Relaxed structures from a DFT study of an N vacancy near the interface of pseudomorphic Al0.5Ga0.5N on GaN(0001)

They can include metastable forms and reference structures, such as a clean host or a free molecule. Learned potentials proposed many of the starting structures, and made any amorphous part.

A periodic cell (Al40Ga120N159, charge -2, net moment 1 μB), relaxed in HSE06:
319
Lattice="12.7344 0 0 0 11.0283 0 0 0 25.6158" pbc="T T T"
N 3.149 1.82 0.662
N 6.333 1.828 0.733
N 9.517 1.829 0.671
N 12.692 1.838 0.686
N 1.583 4.574 0.682
N 4.752 4.578 0.735
N 7.938 4.588 0.68
N 11.127 4.585 0.719
N 3.17 7.339 0.725
N 6.345 7.348 0.684
N 9.536 7.344 0.723
N 12.72 7.325 0.674
N 1.573 10.071 0.688
N 4.751 10.111 0.684
N 7.937 10.102 0.726
N 11.12 10.094 0.666
Ga 1.547 0.892 1.285
Ga 11.109 0.904 1.324
Ga 9.528 3.664 1.339
Ga 12.727 3.668 1.348
Ga 7.934 6.426 1.344
Ga 12.708 9.164 1.325
Ga 4.722 0.918 1.374
Ga 7.933 0.915 1.356
Ga 3.159 3.634 1.374
Ga 6.354 3.67 1.361
Ga 1.577 6.406 1.351
Ga 4.763 6.421 1.361
Ga 11.132 6.423 1.353
Ga 3.172 9.182 1.352
Ga 6.333 9.188 1.354
Ga 9.534 9.185 1.351
N 1.465 0.842 3.178
N 4.7 0.942 3.333
N 7.922 0.918 3.301
N 11.088 0.899 3.273
N 3.174 3.603 3.332
N 6.362 3.676 3.304
N 9.537 3.669 3.293
N 12.733 3.667 3.296
N 1.59 6.396 3.309
N 4.765 6.42 3.306
N 7.939 6.436 3.298
N 11.128 6.416 3.3
N 12.695 9.141 3.276
N 3.174 9.182 3.299
N 6.328 9.202 3.31
N 9.525 9.183 3.299
Ga 9.519 1.83 3.939
Ga 12.688 1.816 3.898
Ga 7.95 4.597 3.943
Ga 11.141 4.578 3.937
Ga 3.176 7.345 3.943
Ga 9.54 7.345 3.936
Ga 12.73 7.317 3.942
Ga 6.346 7.361 3.949
Ga 1.551 10.073 3.899
Ga 7.934 10.11 3.94
Ga 11.125 10.094 3.927
Ga 6.324 1.839 3.951
Ga 1.614 4.547 3.977
Ga 4.758 4.572 3.952
Ga 4.738 10.148 3.98
Ga 2.992 1.728 4.061
N 9.564 1.842 5.891
N 12.697 1.834 5.851
N 6.436 1.876 5.891
N 1.711 4.5 5.932
N 7.999 4.628 5.896
N 11.179 4.588 5.891
N 4.848 4.658 5.892
N 0.027 7.306 5.895
N 3.2 7.372 5.897
N 6.373 7.417 5.902
N 9.566 7.356 5.891
N 1.564 10.06 5.851
N 7.961 10.124 5.895
N 11.142 10.093 5.882
N 4.74 10.257 5.935
Ga 1.679 0.957 6.254
Ga 7.975 0.931 6.533
Ga 11.153 0.908 6.517
Ga 0.054 3.655 6.516
Ga 6.41 3.706 6.53
Ga 9.581 3.68 6.524
Ga 1.643 6.38 6.527
Ga 11.157 6.421 6.527
Ga 4.794 6.467 6.534
Ga 7.962 6.466 6.528
Ga 0.003 9.164 6.515
Ga 3.185 9.232 6.519
Ga 9.548 9.193 6.525
Ga 6.334 9.272 6.534
Ga 4.727 1.202 6.611
Ga 3.41 3.511 6.607
N 1.655 0.952 8.354
N 7.987 0.932 8.498
N 11.169 0.923 8.476
N 0.024 3.685 8.48
N 6.395 3.694 8.5
N 9.574 3.685 8.485
N 1.609 6.442 8.486
N 7.975 6.448 8.488
N 11.158 6.44 8.489
N 4.796 6.454 8.499
N 0.016 9.2 8.474
N 3.202 9.202 8.483
N 6.383 9.208 8.492
N 9.563 9.199 8.488
N 4.824 0.925 8.574
N 3.212 3.717 8.571
Ga 0.056 1.833 9.061
Ga 9.583 1.847 9.114
Ga 3.211 1.855 9.114
Ga 6.402 1.856 9.147
Ga 1.612 4.609 9.122
Ga 4.806 4.62 9.145
Ga 7.986 4.61 9.119
Ga 11.168 4.597 9.114
Ga 0.022 7.364 9.107
Ga 3.195 7.367 9.116
Ga 6.386 7.373 9.118
Ga 9.568 7.361 9.119
Ga 4.792 10.121 9.125
Ga 7.972 10.123 9.123
Ga 11.162 10.117 9.108
Ga 1.613 10.154 9.06
N 1.602 10.127 11.05
N 0.022 1.84 11.05
N 3.196 1.847 11.089
N 9.573 1.848 11.079
N 6.39 1.852 11.111
N 1.602 4.609 11.091
N 4.797 4.61 11.11
N 7.981 4.608 11.084
N 11.156 4.6 11.082
N 0.016 7.364 11.073
N 3.192 7.361 11.086
N 6.386 7.365 11.084
N 9.563 7.359 11.085
N 4.79 10.112 11.094
N 7.97 10.117 11.089
N 11.157 10.118 11.072
Ga 1.607 0.928 11.699
Ga 4.787 0.926 11.71
Ga 7.983 0.928 11.712
Ga 11.165 0.927 11.7
Ga 0.017 3.676 11.694
Ga 3.194 3.685 11.709
Ga 6.39 3.691 11.72
Ga 9.566 3.683 11.715
Ga 1.6 6.442 11.716
Ga 7.971 6.442 11.718
Ga 11.161 6.441 11.7
Ga 4.79 6.451 11.711
Ga 0.017 9.203 11.698
Ga 3.189 9.204 11.695
Ga 6.378 9.198 11.722
Ga 9.568 9.2 11.703
N 1.63 0.941 13.664
N 4.755 0.907 13.693
N 8.003 0.941 13.673
N 11.124 0.907 13.682
N 0.039 3.695 13.661
N 3.163 3.665 13.692
N 6.41 3.702 13.679
N 9.53 3.664 13.692
N 1.569 6.422 13.693
N 7.938 6.421 13.694
N 4.815 6.461 13.673
N 11.183 6.455 13.664
N 3.219 9.215 13.663
N 6.347 9.178 13.697
N 9.592 9.213 13.666
N 12.714 9.179 13.681
Ga 0.012 1.843 14.274
Al 3.191 1.843 14.259
Ga 6.379 1.844 14.276
Al 9.562 1.842 14.263
Al 1.598 4.598 14.259
Ga 4.785 4.603 14.276
Al 7.969 4.6 14.269
Ga 11.156 4.6 14.273
Al 0.007 7.358 14.26
Ga 3.192 7.362 14.276
Al 6.375 7.357 14.268
Ga 9.563 7.358 14.275
Ga 1.601 10.116 14.274
Al 4.78 10.114 14.261
Ga 7.972 10.115 14.278
Al 11.152 10.114 14.258
N 3.153 1.821 16.163
N 9.523 1.821 16.165
N 0.032 1.856 16.24
N 6.399 1.857 16.242
N 1.561 4.578 16.162
N 4.807 4.614 16.242
N 7.931 4.579 16.169
N 11.175 4.614 16.239
N 6.338 7.335 16.169
N 12.704 7.337 16.162
N 3.215 7.372 16.241
N 9.583 7.371 16.241
N 1.623 10.128 16.24
N 4.745 10.092 16.164
N 7.991 10.128 16.243
N 11.113 10.093 16.161
Al 1.599 0.923 16.796
Ga 4.768 0.915 16.799
Al 7.967 0.924 16.797
Ga 11.136 0.915 16.801
Al 0.007 3.681 16.796
Ga 3.176 3.672 16.799
Al 6.374 3.681 16.798
Ga 9.545 3.672 16.802
Ga 1.584 6.429 16.798
Al 4.782 6.438 16.798
Ga 7.953 6.43 16.804
Al 11.15 6.438 16.796
Al 3.19 9.195 16.797
Ga 6.36 9.187 16.802
Al 9.559 9.195 16.797
Ga 12.727 9.187 16.8
N 1.623 0.937 18.693
N 7.99 0.937 18.695
N 0.031 3.695 18.693
N 6.399 3.695 18.695
N 4.807 6.452 18.695
N 11.173 6.451 18.693
N 3.215 9.208 18.694
N 9.581 9.208 18.694
N 4.74 0.899 18.763
N 11.107 0.899 18.764
N 3.149 3.656 18.763
N 9.515 3.656 18.765
N 1.557 6.413 18.762
N 7.924 6.413 18.767
N 6.332 9.17 18.765
N 12.699 9.169 18.763
Ga 0.004 1.841 19.328
Al 3.174 1.833 19.328
Ga 6.371 1.842 19.33
Al 9.54 1.833 19.33
Al 1.583 4.59 19.327
Ga 4.78 4.598 19.331
Al 7.949 4.59 19.332
Ga 11.147 4.598 19.329
Al 6.357 7.347 19.332
Al 12.725 7.345 19.328
Ga 3.188 7.354 19.33
Ga 9.555 7.355 19.331
Ga 1.597 10.111 19.328
Al 4.766 10.104 19.329
Ga 7.963 10.112 19.331
Al 11.132 10.103 19.328
N 3.139 1.813 21.22
N 9.502 1.813 21.221
N 1.549 4.57 21.218
N 7.913 4.57 21.225
N 6.322 7.327 21.225
N 12.691 7.323 21.22
N 4.732 10.084 21.22
N 11.096 10.082 21.219
N 0.02 1.851 21.289
N 6.387 1.852 21.292
N 4.798 4.608 21.292
N 11.163 4.608 21.29
N 3.206 7.363 21.291
N 9.572 7.365 21.292
N 1.613 10.119 21.29
N 7.979 10.123 21.293
Al 1.587 0.916 21.858
Ga 4.755 0.908 21.861
Al 7.951 0.917 21.865
Ga 11.119 0.907 21.855
Ga 3.164 3.665 21.861
Al 6.361 3.673 21.868
Ga 9.53 3.666 21.862
Al 12.731 3.677 21.858
Ga 1.574 6.42 21.862
Al 4.771 6.429 21.868
Ga 7.938 6.422 21.865
Al 11.138 6.43 21.863
Al 3.182 9.186 21.86
Ga 6.346 9.18 21.866
Al 9.544 9.188 21.863
Ga 12.712 9.175 21.856
N 1.608 0.928 23.748
N 0.023 3.695 23.748
N 3.211 9.198 23.75
N 4.724 0.891 23.814
N 7.972 0.932 23.758
N 11.085 0.889 23.807
N 3.136 3.647 23.813
N 9.501 3.65 23.817
N 6.386 3.688 23.762
N 1.547 6.402 23.817
N 4.798 6.442 23.761
N 7.909 6.407 23.821
N 11.162 6.445 23.754
N 6.316 9.164 23.821
N 9.566 9.202 23.754
N 12.681 9.155 23.808
Al 3.163 1.827 24.393
Ga 6.349 1.832 24.402
Al 9.525 1.828 24.396
Ga 12.715 1.837 24.369
Al 1.579 4.581 24.403
Ga 4.762 4.586 24.403
Al 7.939 4.585 24.403
Ga 11.134 4.59 24.39
Ga 3.176 7.345 24.396
Al 6.347 7.344 24.406
Ga 9.542 7.347 24.393
Al 12.718 7.335 24.398
Ga 1.582 10.092 24.37
Al 4.755 10.104 24.405
Ga 7.946 10.105 24.395
Al 11.121 10.096 24.391

A periodic cell (Al80Ga240N319, charge +3), relaxed in HSE06:
639
Lattice="12.7344 11.0283 0 -12.7344 11.0283 0 0 0 25.6158" pbc="T T T"
N -0.017 1.846 0.718
N -4.78 4.593 0.676
N -1.594 4.599 0.723
N 1.574 4.608 0.673
N 4.791 4.61 0.718
N -6.369 7.345 0.677
N -3.184 7.354 0.722
N -0.007 7.356 0.678
N 3.185 7.356 0.723
N 6.369 7.356 0.678
N -11.145 10.092 0.718
N -7.958 10.089 0.673
N -4.773 10.11 0.723
N -1.596 10.11 0.676
N 1.593 10.112 0.721
N 4.773 10.11 0.676
N 7.961 10.113 0.721
N 11.139 10.108 0.679
N -9.554 12.866 0.74
N -6.348 12.874 0.718
N -3.181 12.867 0.677
N 0.004 12.868 0.72
N 3.181 12.865 0.676
N 6.366 12.868 0.72
N 9.543 12.867 0.677
N -4.774 15.625 0.678
N -1.589 15.623 0.721
N 1.59 15.621 0.676
N 4.776 15.623 0.721
N -3.181 18.382 0.722
N -0.003 18.374 0.678
N 3.185 18.377 0.722
Ga -3.195 3.675 1.321
Ga -0.009 3.687 1.329
Ga 3.178 3.735 1.252
Ga -4.779 6.425 1.321
Ga -1.592 6.44 1.335
Ga 1.58 6.452 1.319
Ga 4.785 6.457 1.333
Ga -9.547 9.178 1.329
Ga -6.359 9.172 1.319
Ga -3.174 9.192 1.336
Ga -0.006 9.195 1.321
Ga 3.188 9.202 1.336
Ga 6.362 9.196 1.321
Ga 9.55 9.192 1.336
Ga -11.192 11.919 1.268
Ga -7.912 11.914 1.252
Ga -4.751 11.946 1.332
Ga -1.589 11.946 1.321
Ga 4.768 11.947 1.323
Ga 11.117 11.941 1.319
Ga 1.598 11.952 1.337
Ga 7.955 11.951 1.335
Ga -6.35 14.715 1.329
Ga -3.183 14.703 1.321
Ga 0.006 14.706 1.337
Ga 3.178 14.699 1.323
Ga 6.369 14.706 1.337
Ga -4.777 17.463 1.321
Ga -1.59 17.459 1.335
Ga 1.586 17.451 1.322
Ga 4.78 17.456 1.335
Ga -0.019 20.2 1.319
N -3.185 3.676 3.289
N 0.002 3.678 3.301
N 3.181 3.703 3.283
N -4.776 6.43 3.288
N -1.591 6.434 3.298
N 1.588 6.436 3.292
N 4.777 6.439 3.3
N -9.55 9.192 3.301
N -6.368 9.187 3.292
N -3.182 9.191 3.299
N -0.003 9.193 3.288
N 3.185 9.193 3.299
N 6.365 9.193 3.288
N 9.551 9.192 3.299
N -11.162 11.937 3.294
N -7.938 11.934 3.283
N -4.771 11.948 3.3
N -1.592 11.947 3.288
N 1.594 11.949 3.297
N 4.772 11.947 3.288
N 7.957 11.949 3.296
N 11.137 11.946 3.292
N -6.366 14.706 3.301
N -3.187 14.704 3.289
N 0.001 14.706 3.297
N 3.181 14.703 3.289
N 6.368 14.706 3.297
N -4.778 17.461 3.29
N -1.593 17.461 3.296
N 1.59 17.46 3.289
N 4.775 17.462 3.297
N -0.005 20.215 3.292
Ga -9.549 12.868 3.402
Ga -0.025 1.847 3.901
Ga -4.78 4.594 3.924
Ga -1.605 4.601 3.921
Ga 1.573 4.612 3.905
Ga 4.793 4.612 3.901
Ga -6.365 7.339 3.917
Ga -3.188 7.352 3.92
Ga -0.009 7.364 3.917
Ga 3.182 7.363 3.917
Ga 6.376 7.364 3.917
Ga -11.148 10.085 3.901
Ga -7.955 10.085 3.905
Ga -4.77 10.104 3.917
Ga -1.59 10.114 3.923
Ga 1.59 10.114 3.921
Ga 4.776 10.115 3.925
Ga 7.956 10.113 3.92
Ga 11.135 10.106 3.921
Ga -6.345 12.875 3.901
Ga -3.17 12.871 3.917
Ga 0.003 12.867 3.921
Ga 3.184 12.867 3.925
Ga 6.36 12.867 3.921
Ga 9.538 12.871 3.917
Ga -4.763 15.631 3.925
Ga -1.589 15.621 3.92
Ga 1.593 15.618 3.925
Ga 4.772 15.617 3.921
Ga -3.183 18.38 3.92
Ga -0.002 18.368 3.917
Ga 3.182 18.365 3.921
N -0.012 1.851 5.877
N -4.777 4.592 5.885
N -1.591 4.594 5.886
N 1.575 4.599 5.878
N 4.79 4.598 5.876
N -6.369 7.334 5.88
N 3.182 7.349 5.887
N -3.19 7.352 5.884
N -0.018 7.363 5.88
N 6.384 7.363 5.88
N -11.138 10.094 5.877
N -7.966 10.095 5.878
N -4.781 10.111 5.887
N -1.598 10.114 5.885
N 1.589 10.108 5.884
N 4.776 10.108 5.886
N 7.962 10.114 5.883
N 11.146 10.111 5.889
N -6.358 12.879 5.876
N -3.169 12.876 5.88
N 0.003 12.867 5.883
N 3.183 12.865 5.885
N 6.361 12.867 5.883
N 9.535 12.876 5.88
N -4.779 15.623 5.888
N -1.592 15.62 5.883
N 1.593 15.621 5.885
N 4.772 15.621 5.883
N -3.18 18.38 5.884
N 0.001 18.362 5.88
N 3.182 18.384 5.887
Ga -3.194 3.682 6.525
Ga -0.024 3.69 6.548
Ga -4.772 6.42 6.523
Ga -1.604 6.437 6.524
Ga 1.56 6.503 6.527
Ga 4.804 6.502 6.527
Ga -6.326 9.13 6.527
Ga -9.553 9.163 6.548
Ga -3.175 9.185 6.523
Ga -0.006 9.207 6.523
Ga 3.182 9.206 6.523
Ga 6.371 9.207 6.523
Ga 9.539 9.185 6.524
Ga -4.703 11.94 6.527
Ga 1.594 11.949 6.521
Ga 4.771 11.95 6.522
Ga 7.94 11.95 6.522
Ga 11.068 11.94 6.527
Ga -1.575 11.95 6.523
Ga -6.346 14.718 6.548
Ga -3.175 14.71 6.525
Ga 0.002 14.702 6.521
Ga 3.183 14.699 6.522
Ga 6.361 14.702 6.521
Ga -1.598 17.448 6.523
Ga 1.594 17.447 6.525
Ga 4.771 17.446 6.524
Ga -4.765 17.466 6.525
Ga -0.043 20.158 6.527
Ga 3.183 4.087 6.659
Ga -11.499 11.742 6.66
Ga -7.605 11.743 6.659
N -3.185 3.676 8.478
N -0.003 3.677 8.49
N 3.182 3.684 8.487
N -4.777 6.434 8.477
N -1.594 6.434 8.48
N 1.59 6.43 8.475
N 4.774 6.429 8.477
N -9.553 9.189 8.491
N -6.372 9.193 8.476
N -3.187 9.192 8.479
N -0.002 9.19 8.476
N 3.182 9.188 8.479
N 6.367 9.19 8.477
N 9.551 9.191 8.479
N -11.151 11.944 8.49
N -7.954 11.944 8.487
N -4.781 11.949 8.478
N -1.594 11.947 8.477
N 1.59 11.946 8.479
N 4.774 11.946 8.477
N 7.958 11.947 8.479
N 11.145 11.949 8.476
N -6.368 14.705 8.49
N -3.185 14.704 8.478
N -0.002 14.704 8.479
N 3.182 14.704 8.477
N 6.366 14.704 8.479
N -4.776 17.463 8.478
N -1.594 17.462 8.479
N 1.59 17.462 8.478
N 4.774 17.461 8.48
N 0.002 20.221 8.476
Ga -4.781 4.594 9.12
Ga -1.612 4.604 9.13
Ga -6.366 7.341 9.124
Ga -3.189 7.353 9.123
Ga -0.009 7.362 9.124
Ga 3.181 7.361 9.128
Ga 6.375 7.362 9.124
Ga -4.772 10.105 9.128
Ga -1.591 10.112 9.12
Ga 1.589 10.112 9.121
Ga 4.775 10.113 9.118
Ga 7.955 10.111 9.122
Ga 11.136 10.106 9.126
Ga -9.552 12.867 9.117
Ga -3.172 12.87 9.124
Ga 0.001 12.866 9.12
Ga 3.183 12.866 9.117
Ga 6.361 12.866 9.12
Ga 9.538 12.87 9.124
Ga -4.759 15.634 9.127
Ga -1.589 15.621 9.122
Ga 1.592 15.618 9.118
Ga 4.772 15.616 9.121
Ga -3.183 18.381 9.123
Ga -0.002 18.369 9.124
Ga 3.181 18.359 9.13
Ga -0.037 1.859 9.161
Ga 1.556 4.615 9.158
Ga 4.808 4.614 9.161
Ga -11.144 10.068 9.162
Ga -7.961 10.07 9.158
Ga -6.336 12.887 9.161
N -9.55 12.868 11.05
N -0.004 1.838 11.09
N -4.774 4.596 11.07
N -1.595 4.594 11.08
N 1.592 4.595 11.084
N 4.772 4.593 11.09
N 3.179 7.348 11.077
N -6.367 7.356 11.072
N -3.188 7.351 11.076
N 0.001 7.352 11.072
N 6.367 7.352 11.072
N -11.146 10.108 11.09
N -7.96 10.111 11.085
N -4.782 10.109 11.077
N -1.592 10.11 11.07
N 1.587 10.106 11.075
N 4.776 10.109 11.069
N 7.956 10.107 11.076
N 11.145 10.112 11.072
N -6.372 12.866 11.09
N -3.185 12.867 11.072
N -0.005 12.865 11.075
N 3.184 12.867 11.069
N 6.364 12.865 11.075
N 9.554 12.867 11.072
N -4.775 15.624 11.074
N -1.596 15.622 11.076
N 1.592 15.625 11.07
N 4.771 15.623 11.075
N -3.187 18.379 11.076
N 0.001 18.384 11.072
N 3.179 18.38 11.079
Ga -3.191 3.675 11.725
Ga -0.008 3.682 11.729
Ga 3.18 3.675 11.734
Ga -4.778 6.43 11.723
Ga -1.593 6.437 11.714
Ga 1.587 6.441 11.732
Ga 4.776 6.443 11.721
Ga -9.551 9.182 11.729
Ga -6.364 9.184 11.733
Ga -3.181 9.19 11.712
Ga -0.003 9.192 11.722
Ga 3.184 9.195 11.71
Ga 6.363 9.192 11.722
Ga 9.548 9.19 11.712
Ga -11.143 11.948 11.723
Ga -7.963 11.946 11.734
Ga -4.767 11.945 11.722
Ga -1.593 11.946 11.722
Ga 1.593 11.949 11.708
Ga 4.771 11.946 11.719
Ga 7.956 11.948 11.711
Ga 11.131 11.942 11.733
Ga -6.359 14.71 11.729
Ga -3.184 14.703 11.725
Ga 0.001 14.704 11.71
Ga 3.18 14.701 11.72
Ga 6.366 14.704 11.71
Ga -4.778 17.463 11.726
Ga -1.592 17.461 11.712
Ga 1.587 17.456 11.725
Ga 4.777 17.458 11.714
Ga -0.011 20.212 11.733
N -3.214 3.659 13.685
N 0.03 3.694 13.668
N 3.152 3.656 13.686
N -4.807 6.417 13.683
N 1.561 6.415 13.688
N 4.804 6.45 13.665
N -1.562 6.451 13.661
N -9.522 9.209 13.668
N -6.399 9.174 13.688
N -3.155 9.208 13.66
N -0.032 9.172 13.683
N 3.213 9.207 13.659
N 6.336 9.172 13.683
N 9.581 9.209 13.66
N -7.993 11.932 13.686
N -1.624 11.93 13.683
N 4.744 11.929 13.681
N 11.113 11.93 13.688
N -11.11 11.967 13.663
N -4.747 11.965 13.665
N 1.621 11.964 13.658
N 7.99 11.965 13.659
N -6.338 14.722 13.668
N -3.216 14.687 13.685
N 0.029 14.722 13.659
N 3.152 14.687 13.682
N 6.397 14.722 13.659
N -4.807 17.444 13.685
N 1.561 17.445 13.684
N -1.562 17.48 13.66
N 4.805 17.48 13.661
N -0.031 20.203 13.688
Ga 0 1.839 14.293
Al -4.779 4.594 14.27
Ga -1.594 4.599 14.29
Al 1.589 4.596 14.278
Ga 4.777 4.598 14.293
Al -6.37 7.35 14.273
Ga -3.183 7.354 14.285
Al -0.004 7.353 14.273
Ga 3.185 7.357 14.289
Al 6.366 7.353 14.273
Ga -11.142 10.11 14.293
Al -7.961 10.108 14.278
Ga -4.772 10.11 14.29
Al -1.594 10.109 14.27
Ga 1.593 10.112 14.283
Al 4.773 10.109 14.269
Ga 7.96 10.111 14.284
Al 11.139 10.108 14.276
Al -9.553 12.866 14.283
Ga -6.364 12.868 14.293
Al -3.184 12.866 14.273
Ga 0.002 12.868 14.282
Al 3.181 12.865 14.267
Ga 6.368 12.868 14.282
Al 9.546 12.866 14.273
Al -4.775 15.624 14.276
Ga -1.589 15.625 14.284
Al 1.59 15.621 14.269
Ga 4.776 15.623 14.283
Ga -3.181 18.383 14.285
Al -0.002 18.378 14.273
Ga 3.185 18.378 14.29
N 0.029 1.854 16.243
N -4.808 4.577 16.163
N -1.563 4.612 16.242
N 1.56 4.576 16.168
N 4.802 4.611 16.243
N -6.401 7.335 16.165
N -0.033 7.333 16.165
N 6.333 7.333 16.165
N -3.156 7.369 16.238
N 3.211 7.368 16.241
N -11.115 10.128 16.243
N -7.993 10.093 16.168
N -4.748 10.126 16.241
N -1.625 10.091 16.162
N 1.619 10.126 16.236
N 4.742 10.09 16.161
N 7.987 10.126 16.237
N 11.11 10.091 16.167
N -9.584 12.848 16.171
N -3.218 12.848 16.165
N 3.15 12.848 16.16
N 9.518 12.848 16.165
N -6.341 12.883 16.243
N 0.027 12.883 16.236
N 6.395 12.883 16.236
N -4.81 15.605 16.167
N -1.564 15.64 16.238
N 1.558 15.605 16.162
N 4.803 15.641 16.237
N -3.156 18.397 16.238
N -0.033 18.363 16.165
N 3.211 18.398 16.241
Ga -3.195 3.671 16.81
Al 0.004 3.68 16.81
Ga 3.173 3.672 16.818
Ga -4.785 6.428 16.809
Al -1.588 6.437 16.806
Ga 1.581 6.429 16.813
Al 4.78 6.438 16.808
Al -9.546 9.193 16.81
Ga -6.377 9.184 16.813
Al -3.178 9.193 16.805
Ga -0.01 9.186 16.808
Al 3.188 9.195 16.804
Ga 6.356 9.186 16.808
Al 9.554 9.193 16.805
Ga -7.969 11.942 16.818
Ga -1.601 11.942 16.808
Ga 4.765 11.943 16.806
Ga 11.131 11.942 16.813
Al -11.138 11.951 16.813
Al -4.77 11.951 16.808
Al 1.596 11.951 16.802
Al 7.962 11.951 16.804
Al -6.362 14.708 16.81
Ga -3.193 14.699 16.81
Al 0.005 14.707 16.803
Ga 3.173 14.698 16.807
Al 6.371 14.707 16.803
Ga -4.785 17.457 16.811
Al -1.588 17.464 16.805
Ga 1.581 17.455 16.81
Al 4.78 17.464 16.805
Ga -0.011 20.213 16.813
N 0.034 3.696 18.704
N -1.559 6.453 18.699
N 4.809 6.452 18.701
N -9.518 9.211 18.703
N -3.15 9.21 18.698
N 3.217 9.21 18.697
N 9.584 9.21 18.698
N -11.109 11.968 18.706
N -4.743 11.968 18.701
N 1.625 11.967 18.695
N 7.992 11.967 18.697
N -6.335 14.724 18.703
N 0.033 14.724 18.696
N 6.4 14.724 18.696
N -1.559 17.482 18.698
N 4.809 17.481 18.698
N -3.216 3.658 18.767
N 3.151 3.658 18.775
N -4.808 6.415 18.766
N 1.559 6.415 18.77
N -6.4 9.173 18.77
N -0.032 9.173 18.766
N 6.335 9.172 18.766
N -7.992 11.93 18.775
N -1.624 11.929 18.765
N 4.743 11.929 18.764
N 11.111 11.93 18.77
N -3.216 14.687 18.767
N 3.151 14.686 18.764
N -4.808 17.444 18.767
N 1.559 17.443 18.767
N -0.031 20.201 18.77
Ga 0.007 1.843 19.34
Al -4.783 4.592 19.333
Ga -1.586 4.601 19.335
Al 1.585 4.593 19.339
Ga 4.783 4.601 19.339
Al -6.374 7.348 19.334
Ga -3.177 7.357 19.334
Al -0.007 7.351 19.334
Ga 3.191 7.36 19.334
Al 6.362 7.351 19.334
Ga -11.136 10.114 19.34
Al -7.965 10.106 19.339
Ga -4.767 10.114 19.335
Al -1.598 10.107 19.333
Ga 1.599 10.116 19.333
Al 4.769 10.107 19.332
Ga 7.966 10.115 19.334
Al 11.135 10.106 19.334
Al -9.557 12.863 19.343
Ga -6.359 12.871 19.339
Al -3.188 12.864 19.334
Ga 0.008 12.871 19.332
Al 3.177 12.863 19.331
Ga 6.374 12.871 19.332
Al 9.543 12.864 19.334
Al -4.78 15.621 19.334
Ga -1.583 15.628 19.334
Al 1.586 15.619 19.332
Ga 4.782 15.627 19.333
Ga -3.176 18.386 19.334
Al -0.006 18.376 19.334
Ga 3.191 18.383 19.334
N -4.811 4.575 21.226
N 1.558 4.575 21.236
N -6.403 7.332 21.227
N -0.036 7.333 21.227
N 6.332 7.333 21.227
N -7.994 10.091 21.236
N -1.627 10.09 21.226
N 4.74 10.09 21.226
N 11.106 10.089 21.228
N -9.586 12.847 21.241
N -3.218 12.847 21.227
N 3.148 12.847 21.224
N 9.514 12.847 21.227
N -4.81 15.604 21.228
N 1.556 15.603 21.226
N -0.035 18.36 21.227
N 0.03 1.855 21.306
N -1.563 4.614 21.297
N 4.804 4.613 21.305
N -3.154 7.37 21.296
N 3.213 7.372 21.297
N -11.113 10.128 21.306
N -4.745 10.127 21.297
N 1.621 10.128 21.295
N 7.988 10.128 21.296
N -6.338 12.883 21.305
N 0.03 12.884 21.294
N 6.396 12.884 21.294
N -1.562 15.641 21.296
N 4.805 15.641 21.295
N -3.154 18.398 21.297
N 3.213 18.397 21.297
Ga -3.196 3.671 21.858
Al 0.001 3.681 21.86
Ga 3.173 3.672 21.866
Ga -4.785 6.427 21.858
Al -1.588 6.438 21.861
Ga 1.581 6.434 21.858
Al 4.78 6.442 21.86
Al -9.547 9.189 21.86
Ga -6.374 9.181 21.857
Al -3.177 9.193 21.86
Ga -0.01 9.187 21.858
Al 3.188 9.197 21.86
Ga 6.356 9.187 21.858
Al 9.553 9.193 21.861
Ga -7.969 11.942 21.866
Al -4.766 11.949 21.86
Ga -1.6 11.942 21.858
Ga 4.764 11.943 21.858
Ga 11.127 11.94 21.857
Al -11.139 11.95 21.87
Al 1.597 11.951 21.86
Al 7.961 11.951 21.86
Al -6.359 14.71 21.86
Ga -3.192 14.699 21.858
Al 0.005 14.707 21.86
Ga 3.173 14.698 21.858
Al 6.371 14.707 21.86
Ga -4.785 17.458 21.858
Al -1.588 17.463 21.861
Ga 1.581 17.453 21.858
Al 4.78 17.462 21.86
Ga -0.014 20.21 21.857
N -3.219 3.657 23.821
N 0.031 3.699 23.761
N 3.15 3.657 23.844
N -4.809 6.413 23.821
N 1.557 6.419 23.822
N -1.558 6.455 23.76
N 4.811 6.459 23.76
N -9.516 9.206 23.76
N -6.398 9.168 23.822
N -3.148 9.211 23.759
N -0.034 9.173 23.821
N 3.218 9.213 23.759
N 6.333 9.173 23.821
N 9.584 9.211 23.759
N -7.994 11.929 23.844
N -1.624 11.929 23.82
N 4.74 11.929 23.819
N 11.104 11.927 23.822
N -11.107 11.969 23.781
N -4.736 11.966 23.759
N 1.627 11.968 23.757
N 7.992 11.968 23.758
N -6.329 14.728 23.76
N -3.217 14.685 23.821
N 0.035 14.725 23.758
N 3.149 14.685 23.819
N 6.401 14.724 23.758
N -4.809 17.444 23.822
N 1.557 17.441 23.821
N -1.558 17.481 23.759
N 4.81 17.48 23.759
N -0.038 20.196 23.822
Ga -0.01 1.846 24.366
Al -4.782 4.592 24.388
Ga -1.595 4.603 24.378
Al 1.578 4.604 24.378
Ga 4.791 4.61 24.366
Al -6.37 7.345 24.388
Ga -3.18 7.356 24.379
Al -0.007 7.356 24.388
Ga 3.188 7.362 24.378
Al 6.367 7.356 24.388
Ga -11.141 10.097 24.366
Al -7.96 10.094 24.378
Ga -4.767 10.11 24.378
Al -1.595 10.109 24.388
Ga 1.596 10.116 24.379
Al 4.771 10.111 24.389
Ga 7.962 10.114 24.379
Al 11.135 10.105 24.388
Al -9.554 12.865 24.398
Ga -6.348 12.874 24.366
Al -3.181 12.866 24.387
Ga 0.007 12.87 24.379
Al 3.18 12.865 24.389
Ga 6.369 12.87 24.379
Al 9.541 12.866 24.388
Al -4.772 15.626 24.387
Ga -1.584 15.625 24.379
Al 1.589 15.619 24.389
Ga 4.779 15.623 24.379
Ga -3.178 18.384 24.379
Al -0.005 18.373 24.388
Ga 3.188 18.374 24.378
